Calculated properties

According to HISS, La3FeAl3Si2 (space group P-62m) has a theoretical VBM–CBM gap of 0.00 eV.